Simulation summary

With HSE03, we obtain for Pt substituting for Ir (next to 7 Ir and 5 Ti) in TiIr2 [C2/m] (1 in 24) an electronic density of states near the Fermi level (within about 0.4 eV) of 0.415 states/eV per atom.

Calculations on a substitutional Pb impurity at the Sb site in CuSc4C2Sb [P-6m2, hexagonal] (1 in 4) with HSE12s (remark: doubtful: the cells may differ in a second way, such as a distortion that only some of them made, so their differences needn't come from the stated change) yield an electronic density of states near the Fermi level (within about 0.4 eV) of 0.437 states/eV per atom.

With vdW-DF3-opt1, we obtain for ZnPt2Sc [I4/mmm, tetragonal] an electronic density of states near the Fermi level (within about 0.4 eV) of 0.325 states/eV per atom.

Calculations on a neutral Ti vacancy in TaTi2ZrGe2 [P4mm, tetragonal] (24-atom cell) with r2SCAN meta-GGA yield an electronic density of states near the Fermi level (within about 0.4 eV) of 0.699 states/eV per atom.

With vdW-DF-C09, we obtain for a neutral Ga vacancy in GaIr2Mg2 [P4/mbm, tetragonal] (40-atom cell) an electronic density of states near the Fermi level (within about 0.4 eV) of 0.391 states/eV per atom.

Calculations on a substitutional Ba impurity at the Sr site (site 1 of 2) in CuSr2 [Pnma, orthorhombic] (1 in 16) with HISS yield an electronic density of states near the Fermi level (within about 0.4 eV) of 0.706 states/eV per atom.

Calculations on a substitutional O impurity at the F site in MoSrF6 [Fm-3m, cubic] (1 in 24) with DFT (PBEsol) yield an electronic density of states near the Fermi level (within about 0.4 eV) of 0.417 states/eV per atom, a spin polarization around the Fermi energy of 99.95 %, a total spin magnetic moment of the cell of 7 Bohr magnetons and a maximum site-projected spin moment of 1.234 Bohr magnetons.

With r²SCAN+rVV10, we obtain for FeMn2Sr3O9 [P3m1, trigonal] an electronic density of states near the Fermi level (within about 0.4 eV) of 0.217 states/eV per atom, a spin polarization around the Fermi energy of 53.40 % and a maximum site-projected spin moment of 3.197 Bohr magnetons.